First-principles data

Compound & Space group & Method & Debye temperature Θ$_{D}$ from the average sound velocity [K] & measured \\
\hline
TiSiO$_{4}$ (titanium orthosilicate) & F$\bar{4}$3m & GGA-PBEsol & 456.3 & - \\
KNa$_{3}$H$_{4}$ & Pm$\bar{3}$m & PBEsol+D3 & 431.6 & - \\
Sn4CuAu3 & P-3m1 & PET-MAD-S 1.6 (machine-learned potential) & 172.0 & - \\
In$_{2}$AlPSb$_{2}$ & Cm & PET-OMAD-S (machine-learned potential) & 233.7 & - \\
CdAlGaTe$_{4}$ & I$\bar{4}$ & PET-OMAD-S (machine-learned potential) & 185.1 & - \\
Y2BiSb & P4/mmm & GGA-PBE & 234.2 & - \\
CsRb$_{5}$O$_{2}$Br$_{2}$ & I4/mmm & MACE-MPA-0 (machine-learned potential) & 177.4 & - \\
Li$_{5}$Cl$_{3}$Br$_{2}$ & R$\bar{3}$m & LDA & 371.8 & - \\
Cu$_{3}$NiZn$_{4}$ & I4/mmm & PET-OMat-S (machine-learned potential) & 308.1 & - \\
AlInN2 & P-4m2 & SevenNet-l3i5 (machine-learned potential) & 529.7 & - \\
ScInN$_{2}$ & P4/mmm & MS2 & 631.2 & - \\
Bi$_{2}$GaSbTe$_{6}$ & Cm & MACE-MPA-0 (machine-learned potential) & 108.2 & - \\
Rb3NaF4 & Pm-3m & AM05 & 245.8 & - \\
CoRu$_{2}$Ni$_{2}$Si$_{10}$ & Imm2 & MACE-MPA-0 (machine-learned potential) & 329.0 & - \\
Nb$_{3}$V & Pmma & GGA-PBEsol & 274.8 & Nb0.75V0.25 (alloy, Im-3m): Debye temperature 278 K (calorimetric) \\
Pt3PdSi4 & Pmc21 & MACE-MPA-0 (machine-learned potential) & 329.3 & - \\
Sc$_{3}$InN$_{4}$ & Pm$\bar{3}$m & r²SCAN & 748.7 & - \\
SiS$_{2}$O$_{6}$ & P2$_{1}$/c & SevenNet-l3i5 (machine-learned potential) & 477.3 & - \\
ScIn$_{3}$N$_{4}$ & Pm$\bar{3}$m & r²SCAN & 559.9 & - \\
L12 PtAu$_{3}$ & - & EAM (force field) & 167.1 & - \\
B2 LiMg & - & GGA-PBEsol & 443.8 & - \\
NbTaTi2O8 & C2/m & MACE-MPA-0 (machine-learned potential) & 535.1 & - \\
YScNb$_{2}$O$_{8}$ & P2 & SevenNet-0+D3(BJ) (machine-learned potential) & 392.0 & - \\
CsRbO$_{6}$Cl$_{2}$ & R3m & SevenNet-0 (machine-learned potential) & 155.2 & - \\